DFT results

Compound & Symmetry & Case & Functional & Remark & Defect formation enthalpy ΔH$_f$ [eV] \\
\hline
ScCoH3 & Cmcm & neutral Sc vacancy, 40-atom cell, from the pure elements & DFT (LDA) & doubtful: it includes the strain energy of another functional's geometry & 4.93 \\
LaRhPd2Al4 & R-3m & neutral Al-on-Rh antisite, 32-atom cell, from the pure elements & SG4 & doubtful: it includes the strain energy of another functional's geometry & 2.10 \\
Bi$_3$Ge$_2$SbTe$_8$ & P1 & neutral Te$_\text{Bi}$ (site 1 of 3), 28-atom supercell, elemental reference states & r2SCAN+rVV10 & - & 1.38 \\
Al$_2$Au$_7$Cu & I4/mmm & neutral V$_\text{Al}$, 30-atom supercell, elemental reference states & BEEF-vdW & doubtful: it includes the strain energy of another functional's geometry & 0.73 \\
IrScTi & P31m & neutral V$_\text{Sc}$, 27-atom supercell, elemental reference states & hybrid DFT (HSE06) & doubtful: it includes the strain energy of another functional's geometry & 3.86 \\
Nb$_4$Si$_3$Ta & C2/c & neutral Ta$_\text{Nb}$, 32-atom supercell, elemental reference states & DFT (r2SCAN) & - & 0.15 \\
N$_2$YZr & P4/mmm & neutral Zr$_\text{Y}$, 32-atom supercell, elemental reference states & DFT (LDA) & - & -0.35 \\
Au$_3$BiSr$_4$ & I4/mmm & neutral V$_\text{Au}$ (8-fold site), 32-atom supercell, elemental reference states & OFR2 & doubtful: it includes the strain energy of another functional's geometry & 1.28 \\
Co$_{10}$LaZr & Pmmm & neutral V$_\text{Co}$ (site 1 of 5), 24-atom supercell, elemental reference states & DFT-PBEsol & - & 1.56 \\
ordered Hf$_{1.5}$Ti$_{0.5}$CN & P4/mmm & neutral Ti$_\text{Hf}$ (next to 2 C and 4 N), 32-atom supercell, elemental reference states & hybrid DFT (HSE06) & doubtful: it includes the strain energy of another functional's geometry & 0.41 \\
ordered Ga$_{0.875}$Al$_{0.125}$As$_{0.125}$Sb$_{0.875}$ & R3m & neutral Al$_\text{Sb}$ (site 7 of 7), 48-atom supercell, elemental reference states & r2SCAN+D3(BJ) & doubtful: it includes the strain energy of another functional's geometry & 1.82 \\
Mg$_2$N$_2$Zn & C2/m & neutral Mg$_\text{Zn}$, 40-atom supercell, elemental reference states & hybrid DFT (HSE06) & doubtful: it includes the strain energy of another functional's geometry & -0.85 \\
CSi$_4$Sn & Cm & neutral V$_\text{C}$ (next to 4 Si), 36-atom supercell, elemental reference states & DFT (LDA) & doubtful: it includes the strain energy of another functional's geometry & 0.21 \\
Ca$_3$Ir$_2$Si$_4$ & C2/m & neutral Ir$_\text{Si}$ (next to 3 Ir), 27-atom supercell, elemental reference states & r2SCAN+SOC & doubtful: it includes the strain energy of another functional's geometry & 1.92 \\
CaIrO$_8$Ti$_2$ & Cmmm & neutral O$_\text{i}$, 24-atom supercell, elemental reference states & hybrid DFT (HSE06) & doubtful: it includes the strain energy of another functional's geometry & 1.76 \\
MgY2Ag5 & I4/mmm & neutral Ag-on-Mg antisite, 32-atom cell, from the pure elements & hybrid DFT (HSE06) & doubtful: it includes the strain energy of another functional's geometry & 0.32 \\